Simulation summary

r²SCAN predicts that reedmergnerite (NaSi₃BO₈) (at 600 K) has a grain-interior phonon thermal conductivity parallel to a at 100 nm grain size of 2.4 W/m-K, a lattice thermal conductivity κL of an individual 100 nm crystallite along the b axis of 2.2 W/m-K and a κL ∥ c (within one 100 nm grain) of 2.2 W/m-K.